Relaxed structures from a DFT study of Tc on Ga's site in GaAs (F-43m)

They can include metastable forms and reference structures, such as a clean host or a free molecule. Learned potentials proposed many of the starting structures, and made any amorphous part.

A periodic cell (As128Ga127Tc, charge +1, net moment 1 μB), relaxed in HSE06:
256
Lattice="-11.3671 11.3671 11.3671 11.3671 -11.3671 11.3671 11.3671 11.3671 -11.3671" pbc="T T T"
Ga 11.341 8.516 -8.517
Ga 8.516 11.331 -8.516
As 7.1 7.101 -7.1
As 9.945 9.943 -7.092
As 7.115 12.792 -7.115
Ga 5.678 5.68 -5.679
Ga 11.359 5.684 -5.685
Ga 8.516 8.518 -5.673
Ga 14.201 8.527 -5.683
Ga 5.688 11.361 -5.689
As 7.1 4.26 -4.259
As 12.786 4.266 -4.266
As 4.26 7.103 -4.26
As 9.944 7.102 -4.259
As 7.102 9.946 -4.259
As 12.786 9.945 -4.258
As 4.268 12.787 -4.269
Ga 2.849 17.041 -2.85
Ga 5.683 2.84 -2.835
Ga 11.365 2.844 -2.843
Ga 17.04 2.85 -2.85
Ga 2.837 5.688 -2.838
Ga 8.521 5.68 -2.838
Ga 14.205 5.687 -2.844
Ga 5.679 8.524 -2.838
Ga 11.364 8.524 -2.838
Ga 2.844 11.366 -2.845
Ga 8.524 11.366 -2.838
Ga 5.687 14.205 -2.845
As 1.384 1.396 -1.385
As 7.107 1.422 -1.42
As 12.786 1.422 -1.422
As 18.458 1.424 -1.42
As 4.255 4.26 -1.421
As 9.946 4.263 -1.42
As 15.626 4.265 -1.422
As 1.419 7.11 -1.42
As 7.1 7.101 -1.42
As 12.787 7.104 -1.42
As 4.262 9.947 -1.42
As 9.944 9.945 -1.419
As 1.422 12.786 -1.423
As 7.104 12.788 -1.42
As 4.264 15.625 -1.423
As 1.423 18.459 -1.424
Tc -0.001 0 0
Ga 5.694 0 0
Ga 11.366 0 0
Ga 17.038 0 0
Ga 8.527 2.843 0.002
Ga 14.205 2.843 -0.001
Ga 2.848 2.851 0.025
Ga -0.001 5.694 0
Ga 5.68 5.683 0.007
Ga 11.366 5.684 0
Ga 2.841 8.529 0.002
Ga 8.522 8.524 0.002
Ga -0.001 11.367 0
Ga 5.683 11.367 0
Ga 2.841 14.205 -0.001
Ga -0.001 17.041 0
Ga 5.68 17.051 -0.007
Ga 2.848 19.883 -0.024
As 7.107 -1.421 1.421
As 12.786 -1.422 1.422
As -1.387 1.396 1.386
As 4.274 1.424 1.421
As 9.946 1.422 1.422
As 15.625 1.422 1.421
As 1.423 4.276 1.424
As 7.106 4.265 1.423
As 12.786 4.263 1.421
As -1.421 7.11 1.421
As 4.263 7.109 1.423
As 9.945 7.104 1.421
As 1.422 9.949 1.423
As 7.104 9.947 1.421
As -1.424 12.786 1.423
As 4.262 12.787 1.421
As 1.419 15.625 1.421
As -1.425 18.459 1.424
As 4.255 18.474 1.422
As 1.385 21.339 1.386
Ga 11.365 -2.844 2.844
Ga 8.527 0.001 2.842
Ga 14.205 -0.001 2.842
Ga 11.367 2.844 2.844
Ga 17.049 2.84 2.836
Ga 0.024 2.851 2.85
Ga -2.839 5.688 2.839
Ga 8.527 5.687 2.845
Ga 14.211 5.68 2.839
Ga 0.001 8.529 2.843
Ga 5.687 8.529 2.845
Ga 11.368 8.524 2.839
Ga -2.846 11.366 2.846
Ga 2.844 11.369 2.846
Ga 8.524 11.368 2.839
Ga -0.003 14.205 2.843
Ga 5.679 14.21 2.839
Ga 2.837 17.046 2.838
Ga 17.04 -2.85 2.851
Ga 2.849 0.036 2.85
Ga 5.692 2.85 2.85
Ga 2.849 5.694 2.851
Ga -2.852 17.041 2.851
As 7.1 -4.26 4.26
As 12.786 -4.266 4.267
As 4.25 -1.424 4.252
As 9.946 -1.42 4.263
As 15.626 -1.421 4.264
As 1.42 1.424 4.275
As 7.106 1.421 4.264
As 12.786 1.42 4.263
As -1.422 4.26 4.256
As 4.265 4.266 4.267
As 9.946 4.266 4.267
As 15.632 4.26 4.26
As -4.262 7.103 4.261
As 1.422 7.109 4.265
As 7.106 7.107 4.267
As 12.788 7.102 4.26
As -1.422 9.947 4.263
As 4.268 9.948 4.269
As 9.946 9.946 4.259
As -4.27 12.787 4.269
As 1.419 12.787 4.263
As 7.102 12.789 4.26
As -1.424 15.625 4.265
As 4.26 15.631 4.261
As 1.42 18.474 4.256
Ga 5.678 -5.68 5.68
Ga 11.359 -5.684 5.686
Ga 8.521 -2.838 5.68
Ga 14.205 -2.843 5.687
Ga -0.001 0 5.695
Ga 5.677 0.006 5.678
Ga 11.366 0 5.683
Ga -2.836 2.84 5.684
Ga 2.849 2.85 5.694
Ga 8.527 2.843 5.687
Ga 14.211 2.838 5.68
Ga -5.68 5.68 5.68
Ga 0.006 5.683 5.682
Ga 5.687 5.687 5.688
Ga 11.373 5.684 5.686
Ga -2.84 8.524 5.681
Ga 2.844 8.529 5.688
Ga 8.531 8.527 5.684
Ga -5.69 11.361 5.69
Ga -0.001 11.367 5.684
Ga 5.688 11.373 5.69
Ga -2.846 14.205 5.688
Ga 2.838 14.21 5.681
As 7.1 -7.101 7.101
As 12.787 -7.107 7.112
As 4.259 -4.26 7.101
As 9.943 -4.258 7.103
As 7.097 -1.42 7.098
As 12.787 -1.42 7.105
As -1.421 1.422 7.109
As 4.263 1.421 7.108
As 9.946 1.42 7.105
As -4.261 4.26 7.101
As 1.421 4.265 7.108
As 7.105 4.264 7.107
As 12.789 4.258 7.103
As -7.102 7.101 7.101
As -1.421 7.101 7.101
As 4.265 7.107 7.108
As 9.945 7.107 7.111
As -4.261 9.946 7.104
As 1.419 9.947 7.105
As 7.114 9.943 7.116
As 12.787 9.943 7.093
As -7.117 12.792 7.116
As -1.421 12.788 7.105
As 4.258 12.789 7.104
Ga 11.341 -8.516 8.518
Ga 8.515 -5.674 8.517
Ga 5.678 -2.838 8.522
Ga 11.364 -2.838 8.525
Ga 2.841 0.001 8.529
Ga 8.521 0.001 8.522
Ga 0.001 2.843 8.529
Ga 5.686 2.843 8.529
Ga 11.368 2.838 8.525
Ga -2.84 5.68 8.523
Ga 2.843 5.687 8.529
Ga 8.528 5.679 8.529
Ga -5.675 8.518 8.517
Ga 0 8.524 8.524
Ga 5.682 8.527 8.532
Ga 11.391 8.516 8.518
Ga -8.518 11.332 8.518
Ga -2.84 11.366 8.526
Ga 2.838 11.368 8.526
Ga 8.516 11.403 8.518
As 9.942 -7.091 9.944
As 7.101 -4.258 9.945
As 4.261 -1.42 9.947
As 9.943 -1.419 9.944
As 1.421 1.422 9.948
As 7.103 1.42 9.947
As -1.422 4.263 9.947
As 4.265 4.266 9.947
As 9.946 4.257 9.947
As -4.261 7.102 9.945
As 1.419 7.104 9.947
As 7.11 7.107 9.946
As -7.093 9.943 9.947
As -1.421 9.945 9.945
As 4.258 9.946 9.947
As 9.98 9.971 9.982
Ga 8.517 -8.516 11.343
Ga 5.685 -5.684 11.361
Ga 2.842 -2.844 11.366
Ga 8.523 -2.838 11.366
Ga -0.001 0 11.368
Ga 5.682 0 11.368
Ga -2.845 2.844 11.366
Ga 2.843 2.844 11.369
Ga 8.523 2.838 11.369
Ga -0.001 5.684 11.368
Ga 5.684 5.684 11.374
Ga -2.84 8.524 11.366
Ga 2.837 8.524 11.369
Ga 8.517 8.516 11.392
As 7.11 -7.107 12.789
As 4.265 -4.266 12.788
As 1.421 -1.422 12.787
As 7.103 -1.42 12.788
As -1.423 1.422 12.787
As 4.261 1.42 12.788
As -4.267 4.266 12.788
As 1.42 4.263 12.788
As 7.101 4.258 12.791
As -1.421 7.104 12.788
As 4.259 7.102 12.79
As 7.091 9.943 12.788
Ga 5.686 -2.843 14.206
Ga 2.841 -0.001 14.206
Ga -0.003 2.843 14.206
Ga 5.678 2.838 14.213
Ga -2.846 5.687 14.206
Ga 2.838 5.68 14.212
Ga -5.684 8.527 14.203
As 4.263 -1.421 15.627
As 1.419 1.422 15.626
As -1.423 4.265 15.627
As 4.259 4.26 15.634
Ga 2.849 -2.849 17.041
Ga -0.001 0 17.04
Ga -2.851 2.85 17.041
Ga 2.834 2.84 17.051
As -1.422 1.424 18.46

A periodic cell (As128Ga127Tc), relaxed in HSE06:
256
Lattice="-11.3671 11.3671 11.3671 11.3671 -11.3671 11.3671 11.3671 11.3671 -11.3671" pbc="T T T"
Ga 11.361 8.53 -8.53
Ga 8.53 11.362 -8.53
As 7.103 7.103 -7.103
As 12.787 7.109 -7.109
As 9.944 9.944 -7.101
As 7.109 12.787 -7.109
Ga 5.682 5.683 -5.682
Ga 11.365 5.686 -5.686
Ga 8.524 8.524 -5.682
Ga 5.686 11.365 -5.686
As 7.102 4.261 -4.261
As 12.787 4.265 -4.265
As 4.261 7.103 -4.261
As 9.945 7.104 -4.261
As 7.103 9.945 -4.261
As 4.265 12.787 -4.265
Ga 5.682 2.84 -2.84
Ga 11.367 2.843 -2.843
Ga 17.049 2.843 -2.843
Ga 2.84 5.682 -2.84
Ga 8.524 5.682 -2.841
Ga 14.208 5.685 -2.843
Ga 5.682 8.524 -2.841
Ga 11.367 8.525 -2.842
Ga 2.843 11.367 -2.843
Ga 8.525 11.367 -2.842
Ga 5.685 14.208 -2.843
Ga 2.843 17.049 -2.843
As 1.386 1.386 -1.386
As 7.104 1.42 -1.42
As 12.788 1.422 -1.421
As 18.468 1.423 -1.422
As 4.258 4.258 -1.42
As 9.946 4.262 -1.42
As 15.628 4.263 -1.422
As 1.42 7.105 -1.42
As 7.102 7.102 -1.42
As 12.787 7.105 -1.421
As 4.262 9.946 -1.42
As 9.945 9.946 -1.421
As 1.421 12.788 -1.421
As 7.104 12.788 -1.421
As 4.263 15.629 -1.422
As 1.422 18.468 -1.422
Tc 0 0 0
Ga 5.682 0 0
Ga 11.367 0 0
Ga 17.052 0 0
Ga 2.836 2.837 0.006
Ga 8.525 2.842 0
Ga 14.209 2.842 0
Ga 0 5.682 0
Ga 5.68 5.681 0.002
Ga 11.367 5.684 0
Ga 2.841 8.525 0
Ga 8.524 8.524 0
Ga 0 11.367 0
Ga 5.683 11.367 0
Ga 2.841 14.209 0
Ga 0 17.052 0
As 1.386 -1.386 1.386
As 7.104 -1.42 1.42
As 12.788 -1.421 1.422
As 18.468 -1.423 1.423
As -1.386 1.386 1.386
As 4.265 1.423 1.423
As 9.946 1.422 1.422
As 15.629 1.42 1.42
As 1.422 4.266 1.423
As 7.105 4.263 1.422
As 12.788 4.262 1.421
As -1.421 7.105 1.42
As 4.263 7.105 1.422
As 9.946 7.105 1.421
As 1.421 9.946 1.422
As 7.104 9.946 1.421
As -1.422 12.788 1.422
As 4.262 12.788 1.421
As 1.42 15.63 1.42
As -1.423 18.468 1.423
Ga 5.682 -2.84 2.84
Ga 11.367 -2.843 2.843
Ga 17.049 -2.843 2.843
Ga 2.836 0.005 2.837
Ga 8.525 0 2.842
Ga 14.209 0 2.842
Ga 0.005 2.837 2.837
Ga 5.685 2.843 2.843
Ga 11.367 2.843 2.843
Ga 17.052 2.84 2.84
Ga -2.84 5.682 2.84
Ga 2.843 5.685 2.843
Ga 8.526 5.685 2.843
Ga 14.21 5.682 2.841
Ga 0 8.525 2.842
Ga 5.685 8.526 2.843
Ga 11.367 8.525 2.842
Ga -2.843 11.367 2.843
Ga 2.843 11.367 2.843
Ga 8.525 11.367 2.842
Ga 0 14.209 2.842
Ga 5.682 14.21 2.841
Ga -2.843 17.049 2.843
Ga 2.84 17.052 2.84
As 7.103 -4.261 4.262
As 12.787 -4.265 4.265
As 4.258 -1.42 4.258
As 9.946 -1.421 4.263
As 15.628 -1.422 4.264
As 1.422 1.423 4.266
As 7.105 1.422 4.263
As 12.788 1.421 4.263
As -1.42 4.258 4.258
As 4.263 4.264 4.264
As 9.947 4.265 4.265
As 15.631 4.262 4.262
As -4.262 7.103 4.262
As 1.422 7.105 4.263
As 7.105 7.106 4.264
As 12.789 7.104 4.262
As -1.421 9.946 4.263
As 4.265 9.947 4.265
As 9.947 9.947 4.263
As -4.265 12.787 4.265
As 1.42 12.788 4.263
As 7.104 12.789 4.262
As -1.422 15.629 4.264
As 4.261 15.631 4.262
Ga 5.683 -5.683 5.683
Ga 11.364 -5.686 5.686
Ga 2.84 -2.84 5.682
Ga 8.524 -2.841 5.682
Ga 14.208 -2.843 5.685
Ga 0 0 5.682
Ga 5.681 0.002 5.681
Ga 11.367 0 5.684
Ga -2.84 2.84 5.682
Ga 2.843 2.843 5.685
Ga 8.526 2.843 5.685
Ga 14.21 2.841 5.682
Ga -5.683 5.683 5.683
Ga 0.002 5.681 5.681
Ga 5.684 5.684 5.684
Ga 11.369 5.686 5.686
Ga -2.841 8.524 5.682
Ga 2.843 8.526 5.685
Ga 8.527 8.527 5.685
Ga -5.687 11.365 5.687
Ga 0 11.367 5.684
Ga 5.686 11.369 5.686
Ga -2.843 14.208 5.685
Ga 2.841 14.21 5.682
As 7.103 -7.103 7.104
As 12.787 -7.109 7.109
As 4.261 -4.261 7.103
As 9.945 -4.262 7.104
As 1.42 -1.42 7.105
As 7.102 -1.42 7.102
As 12.787 -1.421 7.105
As -1.421 1.42 7.105
As 4.263 1.422 7.106
As 9.946 1.421 7.105
As -4.262 4.262 7.103
As 1.422 4.263 7.106
As 7.105 4.264 7.106
As 12.789 4.262 7.104
As -7.104 7.104 7.104
As -1.421 7.102 7.102
As 4.264 7.106 7.106
As 9.947 7.109 7.109
As -4.262 9.945 7.104
As 1.421 9.947 7.105
As 7.109 9.947 7.109
As -7.109 12.787 7.109
As -1.421 12.788 7.105
As 4.261 12.789 7.104
Ga 11.361 -8.53 8.53
Ga 8.524 -5.682 8.524
Ga 5.682 -2.841 8.524
Ga 11.367 -2.842 8.526
Ga 2.841 0 8.525
Ga 8.524 0 8.524
Ga 0 2.842 8.525
Ga 5.685 2.843 8.526
Ga 11.367 2.842 8.526
Ga -2.841 5.682 8.524
Ga 2.843 5.685 8.526
Ga 8.527 5.685 8.527
Ga -5.682 8.524 8.524
Ga 0 8.524 8.524
Ga 5.685 8.527 8.527
Ga 11.372 8.53 8.53
Ga -8.531 11.362 8.531
Ga -2.842 11.367 8.526
Ga 2.842 11.367 8.526
Ga 8.53 11.373 8.53
As 9.944 -7.101 9.945
As 7.104 -4.262 9.945
As 4.262 -1.421 9.946
As 9.945 -1.421 9.946
As 1.421 1.422 9.946
As 7.104 1.421 9.947
As -1.421 4.262 9.946
As 4.265 4.265 9.947
As 9.947 4.263 9.947
As -4.262 7.104 9.945
As 1.421 7.105 9.947
As 7.109 7.109 9.947
As -7.102 9.944 9.945
As -1.421 9.946 9.946
As 4.262 9.947 9.947
As 9.981 9.981 9.981
Ga 8.53 -8.53 11.362
Ga 5.686 -5.686 11.365
Ga 2.843 -2.843 11.367
Ga 8.525 -2.842 11.367
Ga 0 0 11.367
Ga 5.683 0 11.367
Ga -2.843 2.843 11.367
Ga 2.843 2.843 11.367
Ga 8.525 2.842 11.367
Ga -5.686 5.686 11.365
Ga 0 5.684 11.367
Ga 5.686 5.686 11.37
Ga -8.53 8.53 11.362
Ga -2.842 8.525 11.367
Ga 2.842 8.525 11.367
Ga 8.53 8.53 11.373
As 7.109 -7.109 12.787
As 4.265 -4.265 12.788
As 1.421 -1.421 12.788
As 7.104 -1.421 12.788
As -1.422 1.422 12.788
As 4.262 1.421 12.788
As -4.265 4.265 12.788
As 1.42 4.262 12.788
As 7.104 4.262 12.789
As -7.109 7.109 12.787
As -1.421 7.105 12.788
As 4.261 7.104 12.789
Ga 5.685 -2.843 14.208
Ga 2.841 0 14.209
Ga 0 2.842 14.209
Ga 5.682 2.841 14.21
Ga -2.843 5.685 14.208
Ga 2.841 5.682 14.21
As 4.263 -1.422 15.629
As 1.42 1.42 15.63
As -1.422 4.263 15.629
As 4.261 4.261 15.632
Ga 2.843 -2.843 17.049
Ga -2.843 2.843 17.049
Ga 0 0 17.052
Ga 2.84 2.84 17.052
As 1.422 -1.423 18.469
As -1.423 1.423 18.469

A periodic cell (As128Ga127Tc, charge +1, net moment 1 μB), relaxed in DD-r2SCAN (8.6% exact exchange):
256
Lattice="-11.3152 11.3152 11.3152 11.3152 -11.3152 11.3152 11.3152 11.3152 -11.3152" pbc="T T T"
Ga 11.291 8.477 -8.475
Ga 8.476 11.293 -8.475
As 7.068 7.069 -7.069
As 12.729 7.077 -7.072
As 9.897 9.898 -7.059
As 7.076 12.73 -7.072
Ga 5.652 5.653 -5.654
Ga 11.307 5.659 -5.657
Ga 5.658 11.308 -5.656
Ga 8.477 8.478 -5.648
As 7.068 4.241 -4.241
As 12.728 4.246 -4.245
As 4.24 7.069 -4.241
As 9.898 7.07 -4.238
As 7.069 9.899 -4.238
As 4.245 12.729 -4.245
Ga 11.313 2.83 -2.83
Ga 16.962 2.837 -2.836
Ga 8.482 5.654 -2.825
Ga 14.14 5.661 -2.829
Ga 5.652 8.483 -2.825
Ga 11.312 8.486 -2.825
Ga 2.829 11.314 -2.83
Ga 8.485 11.313 -2.825
Ga 5.659 14.141 -2.829
Ga 2.836 16.963 -2.836
As 7.075 1.414 -1.415
As 12.727 1.416 -1.415
As 4.232 4.233 -1.418
As 9.9 4.243 -1.414
As 15.554 4.244 -1.414
As 1.413 7.076 -1.415
As 7.065 7.066 -1.413
As 12.728 7.072 -1.413
As 4.242 9.901 -1.414
As 9.898 9.899 -1.412
As 1.414 12.729 -1.415
As 7.071 12.729 -1.413
As 4.243 15.555 -1.414
Tc -0.001 0 0
Ga 5.667 0 0
Ga 11.314 0 0
Ga 16.961 0 0
Ga 2.837 2.838 0.034
Ga 8.488 2.829 0.001
Ga 14.14 2.829 0
Ga -0.001 5.668 0
Ga 5.652 5.653 0.007
Ga 11.314 5.657 0
Ga 2.828 8.489 0.001
Ga 8.482 8.483 0.002
Ga -0.001 11.315 0
Ga 5.656 11.315 0
Ga 2.828 14.141 0
Ga -0.001 16.962 0
As 1.383 -1.383 1.393
As 7.075 -1.414 1.416
As 12.727 -1.415 1.416
As 18.375 -1.414 1.418
As -1.385 1.384 1.393
As 4.254 1.414 1.418
As 9.901 1.416 1.416
As 15.554 1.414 1.416
As 7.074 4.244 1.415
As 12.728 4.243 1.414
As 1.413 4.255 1.418
As -1.415 7.076 1.416
As 4.243 7.075 1.415
As 9.9 7.072 1.414
As 1.414 9.902 1.416
As 7.071 9.901 1.414
As -1.417 12.729 1.416
As 4.242 12.729 1.414
As 1.413 15.555 1.416
As -1.415 18.376 1.418
Ga 5.657 -2.823 2.828
Ga 11.313 -2.83 2.831
Ga 16.962 -2.837 2.836
Ga 2.837 0.023 2.84
Ga 8.488 0.002 2.831
Ga 14.14 -0.002 2.83
Ga 0.022 2.838 2.84
Ga 5.666 2.837 2.836
Ga 11.315 2.83 2.831
Ga 16.971 2.823 2.828
Ga -2.824 5.658 2.828
Ga 2.836 5.667 2.837
Ga 8.488 5.661 2.83
Ga 14.146 5.654 2.826
Ga 0.001 8.49 2.831
Ga 5.659 8.489 2.83
Ga 11.316 8.486 2.826
Ga -2.831 11.314 2.831
Ga 2.829 11.317 2.831
Ga 8.484 11.317 2.826
Ga -0.003 14.141 2.83
Ga 5.652 14.147 2.826
Ga -2.838 16.964 2.836
Ga 2.822 16.972 2.828
As 7.068 -4.241 4.242
As 12.728 -4.246 4.246
As 4.237 -1.415 4.243
As 9.9 -1.414 4.244
As 15.554 -1.416 4.246
As 7.074 1.416 4.246
As 12.728 1.414 4.244
As -1.416 4.238 4.243
As 4.245 4.247 4.246
As 9.9 4.246 4.246
As 15.56 4.241 4.242
As -4.242 7.069 4.242
As 1.414 7.075 4.246
As 7.072 7.074 4.244
As 12.731 7.07 4.239
As -1.415 9.902 4.244
As 4.245 9.901 4.246
As 9.9 9.902 4.238
As -4.247 12.729 4.246
As 1.413 12.729 4.244
As 7.069 12.732 4.239
As -1.417 15.556 4.246
As 4.24 15.562 4.242
As 1.416 1.417 4.256
Ga 5.652 -5.653 5.655
Ga 11.307 -5.659 5.657
Ga 2.825 -2.825 5.663
Ga 8.483 -2.826 5.655
Ga 14.14 -2.831 5.661
Ga -0.001 0 5.668
Ga 5.656 0.007 5.659
Ga 11.314 0 5.658
Ga -2.827 2.825 5.663
Ga 2.836 2.837 5.668
Ga 8.488 2.831 5.661
Ga 14.145 2.826 5.655
Ga -5.655 5.653 5.655
Ga 0.006 5.656 5.659
Ga 5.661 5.662 5.661
Ga 11.321 5.659 5.657
Ga -2.827 8.484 5.655
Ga 2.83 8.49 5.661
Ga 8.488 8.49 5.653
Ga -0.001 11.315 5.658
Ga 5.657 11.322 5.657
Ga -2.833 14.141 5.661
Ga 2.825 14.147 5.655
As 7.068 -7.069 7.07
As 4.241 -4.242 7.072
As 9.898 -4.24 7.07
As 1.413 -1.414 7.078
As 7.068 -1.414 7.07
As 12.728 -1.414 7.072
As -1.415 1.414 7.078
As 4.244 1.416 7.077
As 9.9 1.414 7.072
As -4.243 4.242 7.072
As 1.415 4.245 7.077
As 7.073 4.246 7.074
As 12.73 4.24 7.07
As -7.07 7.069 7.07
As -1.415 7.069 7.07
As 4.245 7.074 7.074
As 9.899 7.077 7.073
As -4.241 9.9 7.07
As 1.413 9.901 7.072
As 7.076 9.9 7.073
As -1.415 12.729 7.072
As 4.239 12.731 7.07
Ga 11.291 -8.477 8.476
Ga 14.137 -5.657 8.488
Ga 8.477 -5.648 8.48
Ga 5.654 -2.826 8.486
Ga 11.312 -2.826 8.485
Ga 2.828 0.002 8.491
Ga 8.484 0.001 8.485
Ga 0.001 2.829 8.491
Ga 5.661 2.832 8.49
Ga 11.316 2.826 8.485
Ga -2.827 5.655 8.486
Ga 2.831 5.662 8.49
Ga 8.491 5.657 8.488
Ga -5.649 8.479 8.48
Ga 0 8.485 8.485
Ga 5.656 8.493 8.488
Ga 11.337 8.477 8.476
Ga -2.827 11.314 8.485
Ga 2.825 11.317 8.485
Ga 8.476 11.338 8.476
Ga -5.658 14.138 8.488
As 9.9 -7.06 9.898
As 7.07 -4.24 9.901
As 4.242 -1.414 9.902
As 9.899 -1.413 9.9
As 1.415 1.416 9.903
As 7.071 1.414 9.902
As -1.415 4.243 9.902
As 4.248 4.249 9.902
As 9.9 4.24 9.9
As -4.241 7.071 9.901
As 1.413 7.072 9.902
As 7.081 7.082 9.897
As 12.728 7.061 9.898
As -7.061 9.901 9.898
As -1.414 9.9 9.9
As 4.238 9.902 9.9
As 9.93 9.931 9.923
As 7.059 12.729 9.898
Ga 8.476 -8.477 11.282
Ga 5.661 -5.662 11.309
Ga 2.831 -2.832 11.314
Ga 8.485 -2.826 11.315
Ga -0.001 0 11.316
Ga 5.657 0 11.316
Ga -2.833 2.832 11.314
Ga 2.831 2.832 11.317
Ga 8.485 2.826 11.316
Ga -5.664 5.663 11.309
Ga -0.001 5.658 11.316
Ga 5.661 5.662 11.322
Ga -8.478 8.477 11.282
Ga -2.827 8.486 11.315
Ga 2.825 8.486 11.316
Ga 8.476 8.477 11.349
As 7.081 -7.082 12.734
As 4.248 -4.249 12.729
As 1.415 -1.416 12.728
As 7.071 -1.414 12.73
As -1.418 1.416 12.728
As 4.242 1.414 12.729
As -4.25 4.249 12.729
As 1.413 4.243 12.729
As 7.07 4.24 12.73
As -7.083 7.082 12.734
As -1.415 7.072 12.73
As 4.239 7.071 12.73
Ga 5.661 -2.832 14.141
Ga 2.828 -0.002 14.141
Ga -0.003 2.829 14.141
Ga 5.654 2.826 14.145
Ga -2.833 5.662 14.141
Ga 2.825 5.655 14.145
As 4.244 -1.416 15.554
As 1.413 1.414 15.554
As -1.418 4.245 15.554
As 4.241 4.242 15.559
Ga 2.836 -2.837 16.964
Ga -0.001 0 16.964
Ga 5.655 -0.007 16.972
Ga -2.838 2.837 16.964
Ga 2.824 2.825 16.968
As 1.416 -1.417 18.375
As -1.418 1.417 18.375
As 4.237 1.415 18.388
As 1.414 4.238 18.388
Ga 2.837 -0.022 19.791
As 1.383 1.384 21.238
